We ran DFT-HSE06 on Ti2ZnGe3 (space group Amm2) (+2% biaxial strain in the (100) plane) and found that its density of states N(E) averaged over approximately E_F ± 0.2 eV is 0.398 states/eV per atom, its strain energy per atom is 7.884 meV atom⁻¹ and its average in-plane stress (tensile positive) is 3.874 GPa.